Si (elemental silicon), defect pair of substitutional Te and a C interstitial, charge +2, atom: Te with 4 Si at 2.58 to 3.19 Å, part of the defect / HSE06 ΔSCF on r2SCAN geometries (remark: such values missed their lab check, which had only other elements; one k-point can split like atoms by about 0.3 eV) / Te 3d core-level binding energy shift relative to substitutional Te on the Si site in charge state +2: -0.72 eV